We ran RPBE//r²SCAN+rVV10 on the etch step (*Si)SiCl3 + Br(g) → *Si• + SiBrCl3(g) (Br• breaking the last Si-Si back bond; once the site has reacted with 2 Cl2) on Si(100)-(2×1), with one Cl on each dimer atom (1.18 nm² cell) (remark: r2SCAN+rVV10 missed its lab check on barriers; a lower path may exist; includes the strain of a crowded layer; semilocal DFT tends to lower or remove radicals' barriers; without the halogen atom's spin-orbit coupling) and found that its transition-state energy relative to the separated reactants is 0.59 eV. We ran r²SCAN ΔSCF on an O atom (neighbours Ga at 1.92 Å (which has 4 O), Ga at 2.00 Å (4 O), Zn at 2.06 Å (4 O), Zn at 2.26 Å (4 O); 2.39 Å from the defect) at an O vacancy (charge +2; the missing O was bonded to 1 Ga and 3 Zn; nearest metals Ga at 2.0 Å, Zn at 2.1 Å, Zn at 2.7 Å, Zn at 2.8 Å and Ga at 3.4 Å) in amorphous InGaZnO_x (In/Ga/Zn molar ratio 1/3/6) (remark: not checked against measurements; a learned potential made the glass; without the cell's charged background, about 0.2 eV higher per unit of positive charge) and found that its O 1s core-level shift (CLS) from the mean O binding energy in the pristine film is 1.12 eV. We ran hybrid DFT (HSE06) on Vac_As–Si_As in zinc-blende GaAs in F-43m (net spin 0 μB at charge +2 and 1 μB at charge +1) (remark: one charge is never the lowest (negative U); such barriers missed their lab check, and real ones can be far lower) and found that its classical hole capture barrier at charge +1 from the configuration coordinate diagram is 0.01 eV and its Marcus barrier height for hole trapping at the defect with charge +1 is 0.00 eV. We ran LAK on r²SCAN geometries on an H atom (of a hydroxyl; nearest O at 0.993 and 1.62 Å; its O has In at 2.23 Å (which has 5 O), In at 2.27 Å (6 O), In at 2.42 Å (6 O)) at interstitial H (charge -1; as a hydroxyl; nearest metals In at 2.6 Å, In at 2.7 Å, In at 2.7 Å, In at 2.8 Å and In at 2.9 Å) in amorphous In2O3 (remark: such values missed their lab check, which had only other elements; a learned potential made the glass; it may ionize in a larger cell; metals trap two of the electrons, and in HSE06 such forms are almost never as stable as charge +1; includes a lasting rearrangement of the glass) and found that its ²H quadrupolar coupling constant (C_Q) is 0.205 MHz and its quadrupolar asymmetry parameter ηQ is 0.00. We ran DFT (r2SCAN) on interstitial O near the interface of monoclinic HfO2(001) on amorphous SiO2 (0.1 Å into the amorphous SiO2 from interface 2, bonded to 2 Si at charge 0, bonded to 2 Si at charge -2) (remark: one site in one model; includes a wider rearrangement of the stack; the defect moves or rebonds away from this site; its depth differs with its charge; the same calculation in HSE06 missed its lab check) and found that its (0/-2) charge transition level above the VBM of monoclinic HfO2 is 0.39 eV. We ran optB86b-vdW on r²SCAN geometries on Re_i in HfB2 (hafnium boride) in P6/mmm (remark: not checked against measurements; may not be converged with the cell's size; it pushes an atom of B off its site) and found that its E_sol(Re) vs. bulk Re is 11.79 eV. We ran r²SCAN + T-matrix and Boltzmann transport on Pt on Ga's site in ZnInGaO4 in R3m (ordered model, charge -1, Pt relaxed off the site, no free-carrier scattering, 1e20 defects/cm³) (remark: this method missed its lab check on dopants that give free carriers; the defect's scattering is probably a little low; the real, disordered material conducts heat much less well) and found that its mode-averaged phonon-defect scattering rate at 0.5 THz with only the interatomic force constants (IFCs) perturbed is 0.035 ns⁻¹, its mode-averaged phonon-defect scattering rate at 1 THz with only the interatomic force constants (IFCs) perturbed is 0.63 ns⁻¹, its mode-averaged phonon-defect scattering rate at 1.5 THz with only the interatomic force constants (IFCs) perturbed is 3.9 ns⁻¹, its mode-averaged phonon-defect scattering rate at 2 THz with only the interatomic force constants (IFCs) perturbed is 20 ns⁻¹, its mode-averaged phonon-defect scattering rate at 3 THz with only the interatomic force constants (IFCs) perturbed is 60 ns⁻¹ and its mode-averaged phonon-defect scattering rate at 4 THz with only the interatomic force constants (IFCs) perturbed is 56 ns⁻¹. When the thermal ALD process Ni(iPr-amd)2 → SiH2I2 for NiSi on NiSi(111) with mixed Ni/Si termination (doses: 10 Pa for 2 s then 100 Pa for 10 s, with 5 s purges, iPr-amd: N,N'-diisopropylacetamidinate) is calculated with a mean-field microkinetic model on r²SCAN+rVV10//rev-vdW-DF2 (worse than guessing on published processes) (remark: this model missed its lab check; growth from the precursor alone may be false; the precursor already loosens a ligand as it lands; the model has no sink for the precursor's carbon, so any that stays limits growth; some by-products' volatility is assumed; no growth of NiSi, with solid SiC favoured; that may be false, as this functional puts deposition too far uphill), the net number of Si atoms deposited per unit area per cycle at 100 °C is 0.00 atoms/nm². We ran r²SCAN+rVV10 on an isolated Al adatom on strained Cu(111) (in-plane εxx = εyy = −1.5%) and found that its adatom–Cu bond length (shortest) at the lowest-barrier diffusion transition state is 2.35 angstrom, its elevation above the unadsorbed surface's outermost atom at the activated state of the easiest hop is 1.89 angstrom, its Bader partial charge at the lowest-barrier hop's transition state is 0.87 e and its abs(ms) of the adatom from Hirshfeld partitioning, saddle point of the lowest-barrier hop is 0.00 Bohr magnetons. When La_Zr–Cl_O in monoclinic ZrO2 in P21/c (charge +2, on the O site with 3 Zr at 2.05 to 2.16 Å) is calculated with DFT (r2SCAN), the Q_O (Bader, single atom at r = 4.3 Å from the defect centre) is -1.35 e and the O Bader charge averaged over 2 atoms located 4.9 Å from the center of the defect is -1.33 e. We ran DD-r²SCAN on Nb_Ga in zinc-blende GaP (net spin 1 μB at charge +1 and 2 μB at charge 0) and found that its ε(+/0) − Ev is 0.50 eV and its Ec − ε(+/0) is 1.85 eV. We ran hybrid DFT (HSE06) on C on N's site next to Mg on Al's site in wurtzite AlN in P63mc (charge -1, spin 1/2, about C3v symmetry, nucleus: Al with 4 N at 1.90 to 1.93 Å, 2.82 Å from the atom with the most spin) (remark: the isotropic part lacks core polarization) and found that its principal ²⁷Al hyperfine coupling of smallest magnitude is -2.31 MHz, its aluminum-27 A-tensor principal value ranked second by magnitude is -3.82 MHz and its largest-magnitude principal value of the ²⁷Al hyperfine tensor is -3.82 MHz. We ran optB88-vdW//rev-vdW-DF2 on the reaction H2* → 2 H* on Ru(10-15) precovered with 1.8 chd per nm² (1.69 nm² cell, chd: 1,3-cyclohexadiene) (remark: the same calculation in rev-vdW-DF2 missed its lab check on clean surfaces' barriers) and found that its reverse activation energy relative to the separately adsorbed products is 0.69 eV and its saddle-point energy with respect to the gaseous reactant is -0.46 eV. When an O atom (bonded to 3 Ga; 2.82 Å from the defect) at an O vacancy (charge 0; the missing O was bonded to 1 In and 2 Ga; nearest metals In at 1.2 Å, Ga at 1.6 Å, Ga at 3.2 Å, Ga at 3.3 Å and Ga at 3.4 Å) in amorphous InGaZnO_x (In/Ga/Zn molar ratio 1/4/1) is calculated with DFT (r2SCAN) (remark: not checked against measurements; a learned potential made the glass; includes a lasting rearrangement of the glass; with the core hole its sign may differ), the O 1s binding energy shift without final-state effects, relative to the O average in the defect-free film is 0.50 eV and the initial-state O 1s core-level shift (CLS) from the same atom's binding energy in the pristine structure is 0.15 eV. We ran r²SCAN on PBEsol geometries on non-crystalline Ru35Mo65 (melt-quenched) (remark: not fully relaxed; a learned potential made the glass) and found that its approximate fraction of the projected DOS at the Fermi energy on Ru atoms is 37 % and its approximate fraction of the projected DOS at the Fermi energy on Mo atoms is 63 %. When an isolated B adatom on the bare GaN(10-10) surface is calculated with DFT-PBEsol (remark: the same calculation in r2SCAN+rVV10 missed its lab check on barriers; the adatom is metastable, as it's lower once it enters or rearranges the surface; it may sink or react before it hops), the activation energy for adatom hopping along the easiest direction is 1.101 eV and the hopping diffusion barrier along the second easiest direction is 3.336 eV. When the first transition state in the aqueous cleavage of the Si-O bond of Si(NH2)(OH)2-OSiH3 (a cluster model of silicon oxynitride) by OH⁻ with N(CH3)4⁺ (3 further explicit waters, etchant at 1 mol/L, its parts already together, associative path; at this point: Si-O forms) is calculated with ωB97M-V/SMD//B3LYP-D4, the Si–O(leaving group) Wiberg bond index is 0.64, the IAO partial charge of the central Si is 1.84 e, the IAO partial charge of the leaving oxygen atom is -1.03 e and the Wiberg bond index (WBI) for the incipient Si–O bond is 0.20. We ran transition-state theory with Eckart tunneling on r²SCAN-D4//ωB97X-D3(BJ) on the gas-phase formation of SnH(CH3)3 and GeH3CH3 from Sn(CH3)4 and GeH4 via ligand exchange (remark: not checked against measurements) and found that its log10 of the high-pressure-limit rate constant (cm³ molecule⁻¹ s⁻¹) at 100 °C is -50.9, its log10 of the high-pressure-limit rate constant (cm³ molecule⁻¹ s⁻¹) at 200 °C is -42.8, its log10 of the high-pressure-limit rate constant (cm³ molecule⁻¹ s⁻¹) at 300 °C is -37.5 and its log10 of the high-pressure-limit rate constant (cm³ molecule⁻¹ s⁻¹) at 400 °C is -33.8. We ran rev-vdW-DF2 on an ordered monolayer of the carboxylic acid C7H6O2 (R-COOH → RCOO* + ½ H2, R = phenyl) on bare Au(111) (4.58 molecules per nm², 2 per cell) (remark: this kind of calculation missed its lab check; without the herringbone reconstruction) and found that its monolayer height, measured from the uncoated surface's highest atom to the molecules' highest atom with H omitted is 7.0 angstrom. We ran optB88-vdW//rev-vdW-DF2 on the SiH2I2* → SiH2I* + I* step on a CoSi(100) slab with Co/Si termination and 3.2 Me-amd per nm² already adsorbed (1.56 nm² cell, Me-amd: N,N'-dimethylacetamidinate) (remark: the same calculation in rev-vdW-DF2 missed its lab check on clean surfaces' barriers; it may split as it lands; the layer has a lower arrangement that the search missed; the saddle has no imaginary mode on a rigid slab; the saddle is mainly another motion than the bond's breaking) and found that its barrier height from the adsorbed reactant to the transition state is 0.50 eV. When the reaction MoF6(g) + 2 NH3(g) → MoN(s) + 1/2 N2(g) + 6 HF(g) is calculated with RPBE//rev-vdW-DF2 (remark: this method missed its lab check, putting depositions too far uphill), the electronic contribution to the reaction energy is 2.30 eV, the Gibbs free energy change at 200 °C for gaseous reactants and products each at 1 bar is -0.17 eV, the Gibbs free energy change at 300 °C for gaseous reactants and products each at 1 bar is -0.64 eV and the Gibbs free energy change at 400 °C for gaseous reactants and products each at 1 bar is -1.11 eV. We ran r²SCAN+rVV10 on the band of the O-H stretch of weakly hydrogen-bonded OH bonded to Si (the lower in wavenumber of 2 such; one mode per cell) at the reacting site after the step La-O-H* + HfCl4 → La-O-HfCl3* + HCl (earlier: LaCp3 binds at O-H and loses Cp as CpH, then H2O replaces the grafted group's Cp with OH, releasing CpH (twice)) on OH-terminated α-cristobalite SiO2(101) with 4.9 single Si-OH groups per nm² (1.6 nm² cell) (remark: the product may have lower forms) and found that its average bond length for the stretching mode is 0.968 angstrom, its longitudinal Cartesian force constant between the bonded atoms is 46.4 eV/Å² and its d(H···Cl) is 2.36 angstrom. When the ligand transfer F* + SiCl(CH3)3 → Cl* + SiF(CH3)3, which hands Cl to a top In atom (originally bonded to 6 F) on InF3(01-12) slab (1.17 nm² cell) is calculated with HSE06-D3(BJ)//r²SCAN+rVV10 (remark: not checked against measurements), the E_ads of the reactant prior to reaction (more negative = stronger binding) is -0.44 eV, the reaction energy from the separated reactants to the separated products is -0.74 eV, the energy of reaction from the isolated reactants to the adsorbed products, without desorption is -1.31 eV and the ΔE_des of the gaseous product is 0.57 eV. When an O atom (bonded to 2 In and 1 Ga; to 2 In and 2 Ga without the defect; 2.91 Å from the defect) at an O vacancy holding two H (charge +2; as one H on metal and a hydroxyl; the missing O was bonded to 2 In and 2 Ga; nearest metals Ga at 2.0 Å, In at 2.3 Å, Ga at 2.3 Å, In at 3.0 Å and In at 3.3 Å) in amorphous In-Ga oxide (In:Ga = 1:1) is calculated with DFT (r2SCAN) (remark: such values missed their lab check; a learned potential made the glass), the ¹⁷O NMR quadrupolar coupling parameter C_Q is 2.80 MHz and the quadrupolar asymmetry parameter ηQ is 0.47. We ran LAK on r²SCAN geometries on an O atom (bonded to 2 In and 1 Zn; 1.81 Å from the defect) at interstitial H (charge +1; as a hydroxyl; nearest metals In at 2.6 Å, In at 2.7 Å, In at 2.8 Å, Zn at 3.0 Å and In at 3.1 Å) in amorphous In-Zn oxide (In:Zn = 1:1) (remark: such values missed their lab check; a learned potential made the glass) and found that its ¹⁷O NMR quadrupolar coupling parameter C_Q is 3.64 MHz. When Si_N–Al_Si in beta-Si3N4 (charge +1, spin 1/2, on the N site with 3 Si at a mean 1.73 Å, about C1 symmetry, nucleus: Si with 1 N at 1.92 Å, 2 Si at 2.21 Å and 1 Al at 2.49 Å, part of the defect and with the most spin) is calculated with hybrid DFT (HSE06) (remark: this charge is never the stable one; the isotropic part lacks core polarization), the ²⁹Si principal hyperfine coupling constant (smallest in magnitude) is -185 MHz, the intermediate-magnitude principal value of the ²⁹Si hyperfine tensor is -188 MHz and the largest-magnitude principal value of the ²⁹Si hyperfine tensor is -407 MHz. When the homogeneous gas reaction RhH(CO)4 + SiF2 → Rh(SiHF2)(CO)4 (bond insertion) is calculated with transition-state theory with Eckart tunneling on ωB97M-V//ωB97X-D3(BJ) (remark: this method missed its lab check on rates; may be far slower at low pressure), the log10 per-collision reaction probability (HPL, 100 °C) is -19.9, the log10 per-collision reaction probability (HPL, 200 °C) is -16.8, the log10 per-collision reaction probability (HPL, 300 °C) is -14.8 and the log10 per-collision reaction probability (HPL, 400 °C) is -13.4. When a Ga atom (bonded to 4 O; 3.39 Å from the defect) at an O vacancy holding two H (charge 0; as two H on metals; the missing O was bonded to 3 Ga; nearest metals Ga at 1.7 Å, Ga at 1.9 Å, Ga at 2.3 Å, Ga at 3.3 Å and Ga at 3.4 Å) in amorphous Ga-Zn oxide (Ga:Zn = 5:1) is calculated with LAK on r²SCAN geometries (remark: such values missed their lab check; a learned potential made the glass; the sign means little, as η is near 1), the gallium-71 quadrupolar coupling C_Q is -15.4 MHz. When the reaction AlH(hfac)* → AlH* + hfac* on Al/Cu-terminated θ-CuAl2(101) (hfac: hexafluoroacetylacetonate) is calculated with optB88-vdW//rev-vdW-DF2 (remark: this method puts whole depositions too far uphill; the surface itself rearranges), the reaction energy with each species adsorbed separately is 1.04 eV. We ran BEEF-vdW on rev-vdW-DF2 geometries on an ordered monolayer of the sulfonic acid C18H38O3S (R-SO3H → RSO3* + H*, R = octadecyl, H* on a surface anion) on bare rutile GeO2(110) (2.8 molecules per nm², 1 per cell) (remark: not checked against measurements; sensitive to the slab's thickness) and found that its grafting energy per molecule from the vapour onto the ungrafted surface (favourable when negative) is -3.00 eV. When the dissociation of adsorbed SiH3N(CH3)2 into adsorbed SiH2N(CH3)2 and H on Br-covered, Si-terminated tetragonal WSi2(112) (6.4 Br nm⁻²) (1.24 nm² cell) is calculated with optB88-vdW//rev-vdW-DF2 (remark: the same calculation in rev-vdW-DF2 missed its lab check on clean surfaces' barriers; the surface itself rearranges; the layer has a lower arrangement that the search missed; the layer rearranges into a higher form than its reference, and a lower one may exist; DFT didn't follow the whole path), the barrier height from the adsorbed reactant to the transition state is 1.20 eV. When an ordered alloy formed by replacing 1 out of every 16 Ge atoms with Al in Ge in Fd-3m (neutral Ge15Al cell of symmetry F-43m, in tension along [111], other stresses relaxed) is calculated with DFT-PBEsol, the true stress at 1% tensile strain is 1.04 GPa, the true stress at 2.5% tensile strain is 2.70 GPa, the true stress at 5% tensile strain is 5.48 GPa, the true stress at 7.5% tensile strain is 7.79 GPa, the true stress at 10% tensile strain is 9.92 GPa and the true stress at 12.5% tensile strain is 11.7 GPa.